According to HISS, an O dangling bond (backed by one Ge) with F in place of the O near the interface of GeO2 on Ge(001) (5.0 angstroms inside the GeO$_2$ (amorphous) from interface 2) (remark: one site in one model; shallow levels aren't counted) has a stable charge across the gap of Ge of 0.00 e.